Relaxed structures from a DFT study of Al on Ta's site in a stack of amorphous Ta2O5 between TiN(001) electrodes with 5.2 more O per nm²

They can include metastable forms and reference structures, such as a clean host or a free molecule. Learned potentials proposed many of the starting structures, and made any amorphous part.

A periodic cell (AlN65O112Ta39Ti65), relaxed in r2SCAN:
282
Lattice="10.79 0 0 0 10.79 0 -1.1909 1.031 29.9205" pbc="T T T"
Ti 9.656 1.379 0.034
Ti 10.454 7.934 0.013
Ti 7.133 2.941 0.093
Ti 0.61 3.816 0.092
Ti 6.358 7.168 0.081
Ti 1.339 10.462 0.112
N 5.07 2.552 0.248
N 2.619 4.241 0.204
N 0.104 5.91 0.246
N 4.236 6.756 0.244
N 8.412 7.539 0.239
N 7.567 0.897 0.295
N 0.971 1.754 0.281
N 9.234 3.372 0.297
N 6.777 5.038 0.276
N 1.8 8.409 0.275
N 5.948 9.243 0.272
N 10.071 10.044 0.288
N 3.422 0.117 0.37
Ti 5.511 0.502 0.38
N 5.51 0.507 2.317
N 9.664 1.334 2.32
Ti 0.953 1.76 2.347
N 3.017 2.175 2.341
N 7.161 2.986 2.298
Ti 9.238 3.423 2.341
N 0.536 3.832 2.285
Ti 2.621 4.239 2.311
N 4.677 4.659 2.29
Ti 6.759 5.076 2.321
N 8.83 5.478 2.315
Ti 0.112 5.904 2.314
N 2.186 6.313 2.296
Ti 4.242 6.713 2.299
N 6.338 7.134 2.284
Ti 8.422 7.543 2.327
N 10.488 7.967 2.293
Ti 1.792 8.374 2.321
N 3.851 8.803 2.314
N 8 9.626 2.314
Ti 10.075 10.037 2.338
N 1.347 10.459 2.295
Ti 3.384 0.097 2.374
Ti 7.635 0.912 2.38
Ti 5.055 2.631 2.356
Ti 5.924 9.168 2.367
Ti 5.509 0.5 4.412
Ti 7.164 2.994 4.45
Ti 0.528 3.833 4.441
N 2.606 4.24 4.433
Ti 4.679 4.651 4.447
Ti 8.828 5.479 4.449
N 0.107 5.899 4.431
N 4.264 6.726 4.438
Ti 6.338 7.143 4.431
N 1.77 8.386 4.437
Ti 3.85 8.794 4.447
Ti 1.357 10.461 4.428
N 7.585 0.917 4.483
Ti 9.653 1.337 4.458
N 0.945 1.75 4.454
Ti 3.024 2.175 4.46
N 5.092 2.582 4.469
N 9.242 3.41 4.455
N 6.752 5.066 4.463
Ti 2.184 6.312 4.462
N 8.407 7.555 4.451
Ti 10.475 7.964 4.459
N 5.922 9.213 4.463
Ti 7.994 9.635 4.455
N 10.067 10.05 4.458
N 3.429 10.878 4.465
Ti 2.627 4.222 6.549
Ti 0.077 5.901 6.538
Ti 1.78 8.418 6.54
N 5.511 0.504 6.561
Ti 7.578 0.911 6.602
N 9.655 1.338 6.614
Ti 0.943 1.721 6.559
N 3.024 2.166 6.6
Ti 5.11 2.572 6.61
N 7.168 2.992 6.628
Ti 9.226 3.41 6.579
N 0.527 3.825 6.57
N 4.689 4.643 6.593
Ti 6.762 5.075 6.6
N 8.818 5.49 6.58
N 2.185 6.307 6.596
Ti 4.294 6.702 6.555
N 6.331 7.141 6.592
Ti 8.368 7.553 6.59
N 10.473 7.981 6.588
N 3.844 8.795 6.562
Ti 5.915 9.23 6.59
N 7.99 9.639 6.61
Ti 10.067 10.071 6.571
N 1.353 10.462 6.563
Ti 3.431 10.893 6.572
N 0.977 1.74 8.602
N 9.251 3.433 8.599
N 2.607 4.223 8.585
N 0.097 5.909 8.6
N 4.262 6.689 8.619
N 8.382 7.565 8.633
N 1.741 8.369 8.575
N 5.891 9.23 8.606
N 3.42 10.89 8.556
N 7.597 0.921 8.702
N 5.106 2.548 8.659
N 6.765 5.089 8.698
Ti -0.278 8.013 8.742
N 10.063 10.074 8.662
Ti 0.503 3.855 8.789
Ti 2.174 6.278 8.78
Ti 2.98 2.203 8.926
Ti 7.239 2.989 8.914
Ti 3.819 8.712 8.856
Ti 9.714 1.309 8.961
Ti 4.684 4.631 8.997
Ti 6.309 7.151 9.01
Ti 7.953 9.666 8.975
Ti 1.42 10.481 9.038
Ti 5.381 0.479 9.106
Ti 8.834 5.555 9.099
O 0.492 3.785 10.557
O -0.32 7.999 10.578
O 3.626 8.684 10.554
O 10.044 1.446 10.743
O 7.55 3.119 10.702
O 4.516 4.392 10.719
O 2.159 6.084 10.675
O 1.846 10.567 10.707
O 3.014 2.259 10.784
O 6.209 7.423 10.762
O 7.669 9.566 10.751
O 4.866 11.102 10.758
O 8.97 5.835 10.858
Al 3.441 10.143 11.554
Ta 0.21 2.541 12.015
Ta 9.806 7.215 12.101
Ta 3.926 3.172 12.235
Ta 6.632 8.741 12.195
O 5.724 2.698 12.399
Ta 2.083 5.641 12.435
Ta 7.508 3.394 12.577
O 9.53 3.371 12.726
O 1.842 3.645 12.664
O 4.767 9.425 12.662
O 8.116 7.713 12.84
O 0.24 5.975 12.874
O -0.124 8.697 13.02
O 0.803 1.053 13.066
O 3.904 4.894 13.16
O 6.937 5.054 13.193
O 2.755 7.195 13.157
O 2.55 9.902 13.191
O 7.07 10.288 13.269
O 5.554 7.458 13.546
O 3.78 1.991 13.89
Ta 0.68 10.107 13.938
O 7.691 2.196 14.03
Ta 3.784 8.514 14.097
O 9.535 10.735 14.133
Ta 5.735 5.793 14.574
Ta 7.877 11.225 14.7
O 1.632 8.485 15.042
O 5.491 3.936 15.258
Ta 4.496 2.361 15.549
O 4.235 6.808 15.46
O 7.134 6.432 15.619
O 4.238 9.659 15.557
O 5.946 0.996 15.684
O 7.253 9.678 15.841
O 0.598 10.608 15.799
O 9.716 7.953 15.927
O 2.978 3.369 16.106
O 0.978 5.778 16.294
O 8.876 1.031 16.534
Ta 0.821 7.61 16.552
Ta 7.949 8.079 16.6
O 0.485 2.729 16.701
Ta 5.36 10.288 17.028
Ta 0.069 1.016 17.148
O 5.782 8.341 17.233
O 4.125 1.256 17.289
Ta 1.778 4.23 17.298
O 2.551 7.921 17.406
O 5.534 5.466 17.492
Ta 4.185 6.953 17.529
O 7.691 3.26 17.56
O 3.057 5.439 17.926
O 8.355 6.509 17.953
Ta 7.204 5.017 18.063
O 8.483 8.975 18.137
O 6.695 11.132 18.219
O 1.544 11.22 18.221
Ta 8.086 1.559 18.377
O 0.094 7.797 18.375
O 4.124 10.033 18.627
O 2.492 2.916 18.747
O 9.856 1.036 18.814
O 0.516 4.444 18.799
Ta 3.119 1.027 19.122
O 4.588 7.443 19.275
Ta 9.336 7.803 19.504
O 7.026 4.94 19.837
O 8.055 2.37 20.112
O 4.669 1.352 20.315
Ta 1.234 3.6 20.317
O 7.362 7.935 20.297
Ta 3.68 8.771 20.314
O 9.184 6.29 20.568
O 1.858 1.782 20.746
O 2.611 10.39 20.669
O 9.567 9.098 20.905
O 2.465 4.766 20.963
O 2.716 7.444 21.135
O 7.044 10.699 21.074
O -0.43 3.48 21.238
Ta 7.239 6.321 21.403
O 5.366 6.004 21.496
O 4.881 9.112 21.625
Ta 8.538 3.133 21.826
Ta 5.637 0.984 21.94
Ta 7.956 9.301 21.91
Ta 3.566 5.904 22.202
O 6.686 2.407 22.324
O 8.005 4.813 22.403
Ta 2.081 11.512 22.445
O 7.393 7.651 22.795
O 4.003 1.452 22.924
O 0.431 11.033 23.089
O 3.997 4.336 23.177
O 1.795 5.913 23.223
O 9.174 2.173 23.297
O 1.822 2.429 23.321
O 8.751 10.171 23.338
O 4.15 7.276 23.442
O 2.899 9.969 23.436
O 5.891 10.402 23.423
Ta 4.501 9.12 23.736
Ta 3.334 2.964 24.382
Ta 9.71 11.505 24.415
Ta 1.392 5.919 24.979
O 0.468 7.638 25.005
O 5.164 3.045 25.289
O 2.444 4.264 25.372
O -0.242 5.065 25.46
O 0.307 1.392 25.567
O 4.703 8.761 25.584
O 3.025 1.464 25.684
O 8.366 1.258 25.758
O 7.874 4.274 25.863
O 9.571 10.014 25.858
O 5.503 5.93 25.961
O 2.677 6.911 26.01
O 1.326 9.849 26.311
Ta 6.091 4.187 26.363
O 9.209 7.231 26.395
Ta -0.069 8.58 26.526
Ta 9.157 5.444 26.723
Ta 4.363 7.221 26.715
Ta 1.685 11.682 26.835
Ta 8.802 11.212 27.415
O 1.892 2.537 28.037
O 0.788 7.629 28.034
O 5.855 3.755 28.131
O 3.711 5.883 28.112
O 7.638 6.024 28.054
O 9.367 9.267 28.145
O 7.082 10.725 28.098
O -0.069 11.48 28.129
O 8.546 2.209 28.191
O -0.64 4.85 28.179
O 5.049 8.175 28.186
O 2.732 10.551 28.184
Ti 1.853 3.087 29.714
Ti 3.483 5.684 29.839
Ti 7.614 6.41 29.767
Ti 1.005 7.419 29.802
Ti 2.686 9.938 29.827
Ti 6.785 10.679 29.899

A periodic cell (AlN65O112Ta39Ti65), relaxed in r2SCAN:
282
Lattice="10.79 0 0 0 10.79 0 -1.1909 1.031 29.9205" pbc="T T T"
Ti 9.655 1.36 0.033
Ti 10.45 7.917 0.013
Ti 7.133 2.919 0.083
Ti 0.608 3.798 0.091
Ti 6.357 7.149 0.084
Ti 1.336 10.441 0.104
N 2.616 4.223 0.215
N 8.409 7.52 0.244
N 7.566 0.88 0.298
N 0.971 1.736 0.289
N 5.069 2.532 0.26
N 9.232 3.352 0.303
N 6.775 5.018 0.285
N 0.101 5.888 0.253
N 4.233 6.736 0.252
N 1.798 8.392 0.279
N 5.947 9.225 0.275
N 10.071 10.024 0.296
N 3.421 0.101 0.376
Ti 5.511 0.486 0.385
N 5.511 0.488 2.323
N 9.664 1.316 2.324
N 7.162 2.968 2.304
Ti 9.237 3.404 2.347
N 0.535 3.813 2.293
Ti 2.618 4.22 2.317
N 4.676 4.641 2.298
Ti 6.76 5.054 2.32
N 8.829 5.46 2.324
Ti 0.112 5.885 2.316
N 2.185 6.294 2.303
Ti 4.241 6.699 2.3
N 6.337 7.115 2.29
Ti 8.422 7.522 2.331
N 10.487 7.947 2.3
Ti 1.792 8.356 2.323
N 3.852 8.784 2.32
N 8 9.607 2.319
Ti 10.078 10.019 2.34
N 1.347 10.441 2.3
Ti 7.636 0.897 2.384
Ti 0.951 1.741 2.352
N 3.018 2.156 2.369
Ti 5.056 2.61 2.366
Ti 5.923 9.15 2.366
Ti 3.384 10.867 2.382
Ti 5.521 0.476 4.42
N 2.608 4.227 4.429
Ti 4.682 4.644 4.449
N 0.107 5.88 4.437
N 4.265 6.709 4.449
Ti 6.345 7.123 4.433
N 1.772 8.367 4.44
Ti 3.858 8.776 4.448
Ti 1.356 10.435 4.432
N 7.589 0.9 4.487
Ti 9.652 1.317 4.461
N 0.941 1.73 4.452
Ti 3.025 2.156 4.504
N 5.098 2.566 4.469
Ti 7.164 2.983 4.458
N 9.242 3.393 4.465
Ti 0.525 3.82 4.451
N 6.753 5.05 4.475
Ti 8.826 5.464 4.456
Ti 2.183 6.294 4.467
N 8.407 7.535 4.458
Ti 10.47 7.943 4.464
N 5.926 9.192 4.465
Ti 7.996 9.609 4.454
N 10.067 10.03 4.461
N 3.433 10.854 4.467
Ti 0.896 1.695 6.546
Ti 2.633 4.254 6.536
Ti 0.075 5.878 6.545
Ti 1.785 8.388 6.545
N 5.521 0.486 6.558
Ti 7.602 0.894 6.612
N 9.651 1.32 6.622
N 3.026 2.142 6.611
Ti 5.158 2.576 6.582
N 7.175 2.984 6.641
Ti 9.21 3.403 6.592
N 0.527 3.809 6.576
N 4.69 4.632 6.589
Ti 6.747 5.063 6.638
N 8.816 5.472 6.588
N 2.187 6.296 6.597
Ti 4.302 6.696 6.579
N 6.335 7.118 6.598
Ti 8.368 7.525 6.602
N 10.474 7.958 6.595
N 3.853 8.774 6.572
Ti 5.925 9.202 6.608
N 7.996 9.615 6.603
Ti 10.072 10.046 6.576
N 1.353 10.439 6.553
Ti 3.439 10.821 6.558
N 0.976 1.72 8.595
Ti 3.009 2.124 8.57
N 9.263 3.423 8.636
N 2.619 4.204 8.571
N 0.1 5.886 8.614
N 8.389 7.536 8.645
N 1.75 8.347 8.581
N 5.919 9.187 8.592
N 3.428 10.883 8.569
N 7.613 0.911 8.701
N 5.096 2.557 8.675
N 6.744 5.065 8.741
N 4.254 6.674 8.664
Ti -0.271 7.98 8.744
N 10.064 10.058 8.662
Ti 0.534 3.827 8.789
Ti 2.186 6.279 8.775
Ti 3.813 8.744 8.912
Ti 5.485 0.472 9.041
Ti 9.705 1.314 8.987
Ti 7.23 3.011 8.96
Ti 7.993 9.621 8.995
Ti 1.38 10.459 9.039
Ti 4.597 4.544 9.118
Ti 8.855 5.541 9.144
Ti 6.283 7.129 9.064
O 0.669 3.713 10.561
O -0.329 7.999 10.577
O 3.617 8.904 10.586
O 7.506 3.144 10.746
O 2.186 6.135 10.654
O 7.743 9.532 10.745
O 1.679 10.509 10.702
O 5.213 11.003 10.686
O 10.029 1.486 10.78
O 4.229 4.206 10.831
O 6.169 7.453 10.793
O 9.005 5.822 10.889
O 3.265 1.544 11.466
Al 3.431 10.45 11.568
Ta 0.216 2.562 12.038
Ta 9.844 7.251 12.127
Ta 6.618 8.831 12.223
Ta 3.895 2.974 12.422
Ta 2.202 5.684 12.416
O 5.752 2.745 12.547
Ta 7.526 3.455 12.633
O 9.566 3.47 12.702
O 1.961 3.688 12.7
O 4.751 9.54 12.684
O 0.374 6.029 12.841
O 8.143 7.778 12.816
O -0.087 8.728 13.005
O 2.895 7.255 13.064
O 0.771 1.135 13.156
O 6.971 5.124 13.231
O 2.542 10.027 13.207
O 7.088 10.376 13.235
O 4.077 4.993 13.369
O 5.634 7.575 13.616
Ta 0.679 10.142 13.964
O 7.787 2.244 14.062
Ta 3.758 8.649 14.108
O 9.537 10.725 14.144
O 3.806 2.05 14.168
Ta 5.536 5.787 14.456
Ta 7.893 11.257 14.73
O 1.698 8.518 14.955
O 5.677 4.001 15.39
O 4.209 6.894 15.471
O 4.264 9.769 15.573
O 6.034 1.052 15.765
Ta 4.627 2.472 15.759
O 7.042 6.33 15.822
O 9.74 7.929 15.799
O 7.252 9.667 15.784
O 0.574 10.542 15.848
O 0.999 5.809 16.225
O 3.151 3.576 16.262
O 8.908 1.063 16.517
Ta 0.838 7.638 16.477
Ta 7.984 8.048 16.506
O 0.609 2.736 16.605
Ta 0.114 1.07 17.136
Ta 5.392 10.298 17.078
Ta 1.781 4.318 17.333
O 2.538 8.023 17.339
O 5.761 8.39 17.252
O 4.198 1.361 17.397
O 7.617 3.308 17.48
O 5.296 5.438 17.547
Ta 4.145 7.014 17.544
Ta 7.105 5.13 17.689
O 8.413 6.542 17.872
O 8.539 8.984 18.017
O 2.884 5.612 18.073
O 6.759 11.143 18.242
O 1.566 11.267 18.216
Ta 8.084 1.652 18.321
O 0.126 7.779 18.28
O 4.114 10.082 18.639
O 9.892 1.252 18.783
O 2.488 2.967 18.783
O 0.445 4.405 18.779
Ta 3.12 1.092 19.162
O 4.571 7.535 19.279
Ta 9.351 7.767 19.387
O 7.019 5.131 19.519
O 7.974 2.408 20.079
O 7.392 7.957 20.166
Ta 1.176 3.611 20.318
Ta 3.65 8.833 20.328
O 4.656 1.309 20.369
O 9.199 6.274 20.477
O 2.537 10.414 20.667
O 1.856 1.819 20.767
O 9.64 9.059 20.808
O 2.376 4.802 20.978
O 2.723 7.476 21.148
O 7.063 10.633 21.148
O -0.477 3.432 21.249
Ta 7.211 6.279 21.165
O 5.327 5.968 21.387
O 4.83 9.245 21.65
Ta 8.485 3.078 21.805
Ta 8.062 9.217 21.843
Ta 5.625 0.882 21.988
O 7.908 4.77 22.231
Ta 3.568 5.91 22.163
O 6.671 2.314 22.355
Ta 2.054 11.514 22.448
O 7.436 7.585 22.633
O 3.96 1.437 22.932
O 3.979 4.33 23.149
O 0.396 11.035 23.082
O 1.807 5.94 23.231
O 9.133 2.143 23.317
O 1.783 2.429 23.334
O 8.766 10.092 23.337
O 4.198 7.268 23.405
O 2.831 9.955 23.45
O 5.809 10.415 23.551
Ta 4.439 9.118 23.769
Ta 3.326 2.954 24.345
Ta 9.676 11.466 24.387
Ta 1.386 5.891 24.974
O 0.452 7.616 25.01
O 5.152 3.036 25.281
O 2.436 4.25 25.359
O -0.262 5.038 25.448
O 0.273 1.359 25.57
O 4.62 8.744 25.619
O 3.005 1.458 25.676
O 8.334 1.214 25.761
O 7.857 4.259 25.86
O 9.561 9.984 25.867
O 5.485 5.916 25.965
O 2.651 6.877 26.027
O 1.324 9.828 26.31
Ta 6.075 4.172 26.357
O 9.205 7.202 26.416
Ta -0.073 8.561 26.521
Ta 9.155 5.415 26.717
Ta 4.337 7.193 26.728
Ta 1.663 11.669 26.809
Ta 8.79 11.191 27.406
O 1.88 2.521 28.035
O 0.786 7.613 28.043
O 5.844 3.734 28.131
O 3.694 5.854 28.128
O 7.627 5.997 28.06
O 7.074 10.707 28.105
O -0.078 11.458 28.136
O 8.547 2.192 28.194
O -0.642 4.827 28.182
O 5.048 8.143 28.196
O 9.356 9.245 28.154
O 2.719 10.535 28.184
Ti 1.85 3.065 29.704
Ti 7.613 6.389 29.765
Ti 1.003 7.401 29.802
Ti 2.684 9.925 29.819
Ti 3.477 5.663 29.855
Ti 6.783 10.661 29.901

A periodic cell (AlN65O112Ta39Ti65), relaxed in r2SCAN:
282
Lattice="10.79 0 0 0 10.79 0 -1.1909 1.031 29.9205" pbc="T T T"
Ti 9.71 1.359 0.036
Ti 10.506 7.914 0.013
Ti 7.186 2.919 0.087
Ti 0.662 3.797 0.09
Ti 6.407 7.149 0.073
Ti 1.391 10.44 0.108
N 5.124 2.532 0.244
N 2.673 4.22 0.199
N 0.158 5.89 0.242
N 4.287 6.733 0.236
N 8.464 7.516 0.229
N 7.62 0.878 0.287
N 1.025 1.734 0.282
N 9.287 3.352 0.293
N 6.827 5.02 0.267
N 1.853 8.389 0.271
N 5.997 9.224 0.262
N 10.126 10.024 0.284
N 3.476 0.096 0.372
Ti 5.565 0.482 0.374
N 5.565 0.485 2.311
N 9.721 1.313 2.314
Ti 1.011 1.739 2.345
N 3.074 2.152 2.341
N 7.216 2.964 2.291
Ti 9.293 3.4 2.335
N 0.592 3.809 2.282
Ti 2.677 4.217 2.305
N 4.731 4.637 2.287
Ti 6.811 5.054 2.313
N 8.884 5.455 2.305
Ti 0.169 5.881 2.309
N 2.241 6.289 2.292
Ti 4.296 6.689 2.291
N 6.391 7.111 2.272
Ti 8.476 7.519 2.318
N 10.544 7.943 2.285
Ti 1.85 8.351 2.318
N 3.905 8.78 2.312
N 8.055 9.603 2.299
Ti 10.133 10.015 2.334
N 1.404 10.437 2.296
Ti 7.689 0.89 2.373
Ti 5.108 2.61 2.352
Ti 5.975 9.144 2.357
Ti 3.441 10.864 2.376
Ti 5.572 0.476 4.407
Ti 9.711 1.316 4.45
Ti 7.219 2.972 4.441
Ti 0.587 3.81 4.437
N 2.664 4.215 4.432
Ti 4.734 4.626 4.446
Ti 8.885 5.451 4.439
N 0.165 5.872 4.427
N 4.32 6.702 4.433
Ti 6.393 7.115 4.416
N 8.465 7.529 4.438
Ti 10.535 7.937 4.448
N 1.828 8.361 4.433
Ti 3.905 8.771 4.446
N 5.981 9.187 4.446
Ti 8.056 9.609 4.436
N 10.128 10.025 4.448
Ti 1.418 10.436 4.433
N 7.645 0.893 4.471
N 1.005 1.726 4.453
Ti 3.084 2.149 4.465
N 5.151 2.557 4.466
N 9.299 3.386 4.45
N 6.808 5.042 4.455
Ti 2.242 6.286 4.459
N 3.49 10.854 4.474
Ti 0.138 5.869 6.535
Ti 1.838 8.387 6.531
N 5.578 0.476 6.557
Ti 7.641 0.885 6.586
N 9.716 1.313 6.603
Ti 1.007 1.702 6.561
N 3.091 2.134 6.612
Ti 5.172 2.545 6.607
N 7.226 2.967 6.616
Ti 9.283 3.383 6.579
N 0.586 3.797 6.568
Ti 2.687 4.194 6.558
N 4.746 4.619 6.594
Ti 6.816 5.052 6.596
N 8.875 5.461 6.571
N 2.244 6.279 6.594
Ti 4.349 6.68 6.552
N 6.39 7.111 6.569
Ti 8.432 7.521 6.575
N -0.255 7.95 6.578
N 3.903 8.771 6.567
Ti 5.983 9.196 6.568
N 8.058 9.61 6.58
Ti 10.127 10.044 6.55
N 1.421 10.438 6.577
Ti 3.503 10.868 6.582
N 5.974 9.181 8.549
N 1.039 1.714 8.601
N 9.299 3.403 8.594
N 2.666 4.192 8.59
N 0.151 5.88 8.596
N 4.307 6.676 8.616
N 8.444 7.531 8.605
N 1.795 8.341 8.567
N 10.135 10.052 8.636
N 3.519 10.865 8.616
N 7.668 0.892 8.671
N 5.181 2.519 8.664
N 6.812 5.062 8.686
Ti -0.208 7.96 8.745
Ti 0.579 3.819 8.797
Ti 2.234 6.26 8.78
Ti 3.099 2.118 8.925
Ti 7.269 2.967 8.912
Ti 3.856 8.722 8.85
Ti 9.748 1.305 8.951
Ti 4.73 4.609 8.985
Ti 6.341 7.158 9.014
Ti 8.094 9.611 8.958
Ti 1.419 10.464 8.968
Ti 5.583 0.38 9.088
Ti 8.866 5.525 9.075
O 0.515 3.739 10.556
O -0.33 7.994 10.576
O 3.587 8.702 10.555
O 10.038 1.444 10.743
O 7.541 3.091 10.706
O 4.532 4.38 10.708
O 2.155 6.078 10.678
O 6.149 7.53 10.713
O 7.89 9.552 10.703
O 1.696 10.543 10.693
O 3.182 2.105 10.811
O 8.915 5.823 10.829
O 5.637 10.676 10.751
Al 3.063 9.964 11.649
Ta 0.168 2.519 12.042
Ta 6.452 9.062 12.024
Ta 9.639 7.277 12.062
Ta 3.909 3.205 12.227
O 5.698 2.703 12.409
Ta 1.975 5.675 12.437
Ta 7.472 3.426 12.57
O 1.826 3.646 12.633
O 9.487 3.377 12.717
O 7.948 7.869 12.66
O 4.53 9.613 12.677
O 0.126 6.024 12.825
O 3.859 4.981 13.119
O 6.882 5.106 13.128
O 2.633 7.25 13.146
O -0.291 8.723 13.053
O 0.676 1.055 13.154
O 2.309 9.872 13.262
O 6.947 10.386 13.29
O 5.41 7.616 13.456
O 3.739 2.069 13.902
Ta 0.476 10.087 14.035
O 7.628 2.286 14.08
Ta 3.665 8.559 14.124
O 9.386 10.781 14.194
Ta 5.618 5.906 14.411
Ta 7.744 0.527 14.771
O 1.463 8.478 15.08
O 5.361 4.067 15.232
O 4.132 6.881 15.42
O 6.966 6.549 15.518
Ta 4.412 2.475 15.561
O 4.084 9.733 15.57
O 5.839 1.073 15.697
O 9.562 7.985 15.941
O 7.103 9.743 15.865
O 0.384 10.515 15.928
O 2.831 3.387 16.083
O 0.802 5.799 16.355
O 8.742 1.079 16.586
Ta 0.665 7.639 16.605
Ta 7.793 8.105 16.592
O 0.366 2.712 16.75
Ta 5.243 10.339 17.021
Ta -0.044 1.001 17.231
O 5.639 8.38 17.218
O 4.036 1.318 17.311
Ta 1.641 4.244 17.297
O 2.423 7.92 17.414
O 5.447 5.507 17.524
Ta 4.075 6.969 17.492
O 7.558 3.27 17.602
O 2.958 5.442 17.865
O 8.205 6.535 17.923
Ta 7.093 5.033 18.122
O 8.306 9.007 18.149
O 6.559 11.188 18.236
O 1.46 11.256 18.276
Ta 7.969 1.579 18.428
O -0.055 7.907 18.411
O 4.028 10.071 18.632
O 2.403 2.945 18.748
O 0.427 4.46 18.834
O 9.726 0.984 18.866
Ta 3.062 1.07 19.131
O 4.461 7.447 19.249
Ta 9.182 7.923 19.547
O 6.935 4.971 19.899
O 8.028 2.452 20.143
O 4.624 1.449 20.305
Ta 1.195 3.628 20.334
Ta 3.6 8.773 20.31
O 7.228 8 20.354
O 9.067 6.364 20.567
O 2.592 10.431 20.704
O 1.829 1.82 20.783
O 2.444 4.802 20.933
O 9.4 9.168 20.958
O 6.996 10.791 20.987
O 2.638 7.471 21.169
O -0.45 3.538 21.287
Ta 7.179 6.366 21.439
O 5.3 6.039 21.498
O 4.849 9.068 21.585
Ta 5.622 1.058 21.894
Ta 8.517 3.191 21.86
Ta 7.76 9.384 21.986
Ta 3.519 5.906 22.194
O 6.661 2.466 22.347
O 7.977 4.869 22.444
Ta 2.085 11.514 22.469
O 7.257 7.692 22.85
O 4.033 1.424 22.959
O 0.44 11.027 23.109
O 3.982 4.335 23.158
O 1.768 5.876 23.238
O 9.164 2.198 23.312
O 1.849 2.43 23.347
O 8.715 10.217 23.343
O 5.998 10.329 23.279
O 2.934 9.969 23.447
O 4.092 7.285 23.451
Ta 4.533 9.098 23.691
Ta 3.362 2.977 24.4
Ta 9.706 11.52 24.413
Ta 1.422 5.921 25.003
O 0.499 7.633 25.008
O 5.2 3.05 25.276
O 2.497 4.278 25.405
O -0.198 5.054 25.481
O 4.794 8.758 25.54
O 0.316 1.394 25.577
O 3.049 1.467 25.688
O 8.373 1.248 25.767
O 7.913 4.267 25.861
O 5.548 5.929 25.948
O 9.598 10.01 25.851
O 2.722 6.938 26.014
O 1.355 9.845 26.3
Ta 6.129 4.186 26.357
O 9.243 7.221 26.393
Ta -0.041 8.581 26.525
Ta 9.188 5.438 26.733
Ta 4.416 7.237 26.689
Ta 1.703 11.678 26.828
Ta 8.836 11.198 27.418
O 1.928 2.524 28.041
O 0.827 7.618 28.026
O 5.902 3.741 28.123
O 3.771 5.873 28.094
O 7.676 6.009 28.055
O 9.412 9.253 28.142
O 7.124 10.708 28.1
O -0.026 11.461 28.134
O 8.598 2.195 28.191
O -0.599 4.837 28.18
O 5.085 8.177 28.172
O 2.765 10.537 28.175
Ti 1.904 3.068 29.717
Ti 3.54 5.668 29.813
Ti 7.663 6.393 29.772
Ti 1.056 7.399 29.792
Ti 2.737 9.922 29.813
Ti 6.836 10.66 29.906
